4H-SiC (P63mc), Cl on C's site next to interstitial F, on the hexagonal site of C, net spin 0 μB at charge 0 and 1 μB at charge -1, in a metastable form at charge 0 by DD-r2SCAN (remark: a lower electronic state was found; such values missed their lab check) → spectral width of the emission at T = 0 K (h⁺ capture, initial q = -1) 0.38 eV
zinc-blende GaAs (F-43m), interstitial Fe, net spin 4 μB at charge +2 and 3 μB at charge +1, in a metastable form at charge +2 by HSE (remark: such values missed their lab check) → emission FWHM at 0 K for electron capture in charge state +2 0.11 eV
rutile TiO₂, Hg on the Ti site (HgTi), total magnetic moment 0 μB for q = 0 and 1 μB for q = -1, metastable configuration at q = 0 by HSE (remark: one charge is never the lowest (negative U); depends on the cell's size; such values missed their lab check) → emission FWHM at 0 K for electron capture in charge state 0 0.60 eV
GaP (gallium phosphide), Cu on the Ga site (CuGa), M_tot = 1 μ_B at q = -1, M_tot = 0 μ_B at q = -2 by HISS (remark: such values missed their lab check) → emission FWHM at 0 K for electron capture in charge state -1 0.14 eV, spectral width of the emission at T = 0 K (h⁺ capture, initial q = -2) 0.14 eV
zinc-blende CdTe (F-43m), Ti on Cd's site, net spin 1 μB at charge +1 and 2 μB at charge 0 by HSE (remark: such values missed their lab check) → emission FWHM at 0 K for electron capture in charge state +1 0.15 eV, spectral width of the emission at T = 0 K (h⁺ capture, initial q = 0) 0.15 eV
monoclinic ZrO₂, Ti on the Zr site (TiZr), M_tot = 0 μ_B at q = 0, M_tot = 1 μ_B at q = -1 by DD-r2SCAN (remark: such values missed their lab check) → emission FWHM at 0 K for electron capture in charge state 0 0.62 eV
wurtzite ZnO (P63mc), Te on O's site, net spin 1 μB at charge +1 and 0 μB at charge 0 by HISS (remark: such values missed their lab check) → emission FWHM at 0 K for electron capture in charge state +1 0.39 eV, spectral width of the emission at T = 0 K (h⁺ capture, initial q = 0) 0.37 eV
beta-Si3N4 (P63/m), C on Si's site next to Ti on Si's site, net spin 0 μB at charge -2 and 1 μB at charge -3, in a metastable form at charge -3 by HSE (remark: the spin is unsure; such values missed their lab check) → spectral width of the emission at T = 0 K (h⁺ capture, initial q = -3) 0.53 eV